Simulation summary

1. MgInAlTe4 (I-4): HSE06 hybrid DFT calculated band gap 2.36 eV